According to B3LYP-D4/C-PCM, the second transition state in the aqueous cleavage of the Ti-O bond of Ti(OH)F2-OTi(OH)3 (a cluster model of TiO2) by H2O2 (keeping its O-O bond) (3 further explicit waters, etchant at 1 mol/L, a path on which the metal first binds the new group; at this point: H transfer) has a d(Ti–O) for the bond to the leaving group of 1.781 Å and an abs(ν_imag) of 617 cm⁻¹.
According to B3LYP-D4/C-PCM, the second intermediate in the aqueous cleavage of the Ti-O bond of Ti(OSiH3)2(OH)-OSiH3 (a cluster model of a silicate of Ti) by HF with H3O⁺ (3 further explicit waters, etchant at 1 mol/L, its parts already together, a path on which the metal first binds the new group; at this point: with the bond whole and a new group other than water on the metal) has a d(Ti–O) for the bond to the leaving group of 2.113 Å, a Ti-F bond length (entering group) of 1.817 Å and a bond angle between the newly attached and departing groups of 166 degrees.